Computed values

Compound	Space group	Case	Theory	Result
Ba1 O6 Sr1 Ti2	#123	biaxially strained by -1.5% in the (110) plane	GLLB-SC	hole mass (harmonic mean over directions) 1.381 m_e
Al2 Br1 N1	#187	-	rVV10	formation energy -0.62 eV/atom